First-principles data

- gaseous NiS, name: nickel monosulfide: r²SCAN-D4//ωB97X-D3(BJ) (remark: not checked against measurements; the double hybrid and the other functionals disagree; an electronic state is unsure; not a one-electron transition, so may not be a spectrum's first strong band) electron affinity (vertical) 1.62 eV
- gaseous FeBr2, name: iron dibromide: B2GP-PLYP-D3(BJ)//ωB97X-D3(BJ) (remark: not checked against measurements; spin-contaminated) electron affinity (vertical) 2.12 eV, adiabatic electron affinity (AEA) 2.12 eV, anion VDE 2.15 eV
- gaseous VO2, name: vanadium dioxide: B2GP-PLYP-D3(BJ)//ωB97X-D3(BJ) (remark: not checked against measurements; not a one-electron transition, so may not be a spectrum's first strong band) electron affinity (vertical) 1.65 eV, anion VDE 1.78 eV
- gaseous CuH(acac), name: (acetylacetonato)hydridocopper: PBE0-D3(BJ)//ωB97X-D3(BJ) (remark: not checked against measurements; the double hybrid and the other functionals disagree) electron affinity (vertical) 1.33 eV, adiabatic electron affinity (AEA) 1.79 eV, anion VDE 2.41 eV
- gaseous NbI, name: niobium monoiodide: r²SCAN-D4//ωB97X-D3(BJ) (remark: not checked against measurements; probably a little low, as the bonds to iodine come out too short) electron affinity (vertical) 1.24 eV
- gaseous CFClBrI, name: bromochlorofluoroiodomethane: PBE0-D3(BJ)//ωB97X-D3(BJ) (remark: not checked against measurements) electron affinity (vertical) 0.72 eV, adiabatic electron affinity (AEA) 1.75 eV, anion VDE 2.78 eV
- gaseous TaO, name: tantalum monoxide: PBE0-D3(BJ)//ωB97X-D3(BJ) (remark: not checked against measurements; includes a large, rough spin-orbit shift) electron affinity (vertical) 0.93 eV, adiabatic electron affinity (AEA) 0.95 eV, anion VDE 1.04 eV
- gaseous CClBr3, name: tribromochloromethane: B2GP-PLYP-D3(BJ)//ωB97X-D3(BJ) (remark: not checked against measurements) electron affinity (vertical) 0.58 eV, adiabatic electron affinity (AEA) 1.49 eV, anion VDE 2.78 eV
- gaseous InFI, name: fluoroiodoindium: B2GP-PLYP-D3(BJ)//ωB97X-D3(BJ) (remark: not checked against measurements; probably a little low, as the bonds to iodine come out too short) electron affinity (vertical) 2.66 eV, anion VDE 3.47 eV
- gaseous WI5, name: tungsten pentaiodide: ωB97M-V//ωB97X-D3(BJ) (remark: not checked against measurements; probably a little low, as the bonds to iodine come out too short) electron affinity (vertical) 3.39 eV
- gaseous Mo(EtCp)(CO)(NO), name: carbonyl(ethylcyclopentadienyl)(nitrosyl)molybdenum: ωB97M-V//ωB97X-D3(BJ) (remark: not checked against measurements) electron affinity (vertical) 1.11 eV, adiabatic electron affinity (AEA) 1.45 eV, anion VDE 2.03 eV
- gaseous AlCl2Br, name: bromodichloroaluminium: ωB97M-V//ωB97X-D3(BJ) (remark: not checked against measurements) electron affinity (vertical) 0.11 eV, adiabatic electron affinity (AEA) 1.31 eV, anion VDE 2.52 eV
- gaseous AuF, name: gold monofluoride: r²SCAN-D4//ωB97X-D3(BJ) (remark: not checked against measurements) electron affinity (vertical) 2.28 eV, adiabatic electron affinity (AEA) 2.35 eV, anion VDE 2.63 eV
- gaseous NbI4, name: niobium tetraiodide: ωB97M-V//ωB97X-D3(BJ) (remark: not checked against measurements; probably a little low, as the bonds to iodine come out too short) electron affinity (vertical) 2.81 eV, anion VDE 3.25 eV
- gaseous TaMe3, name: trimethyltantalum: B2GP-PLYP-D3(BJ)//ωB97X-D3(BJ) (remark: not checked against measurements; a ground state's spin is unsure; spin-contaminated) electron affinity (vertical) -0.06 eV, adiabatic electron affinity (AEA) 0.20 eV, anion VDE 0.45 eV
- gaseous VO(OiPr), name: isopropoxooxovanadium: ωB97M-V//ωB97X-D3(BJ) (remark: not checked against measurements) electron affinity (vertical) 1.07 eV, adiabatic electron affinity (AEA) 1.26 eV, anion VDE 1.38 eV